DFT results

a free-standing (111) film of 5 cation layers cut from cubic (Fm-3m) HfO2, with 1 HF taken up on each face per 44 Å² cell; r²SCAN+rVV10 (remark: not checked against measurements; the film left that phase as it relaxed, and what it became depends on the search); layer-averaged cation Bader charge (cation layer 1 from the surface, mean of top and bottom): 2.67 e; layer-averaged cation Bader charge (cation layer 2 from the surface, mean of top and bottom): 2.68 e; layer-averaged cation Bader charge (cation layer 3 from the surface, mean of top and bottom): 2.68 e